Simulation summary

r2SCAN+SOC predicts that HfKS3 [No. 15] has a r²SCAN energy gap with spin-orbit interaction of 1.99 eV.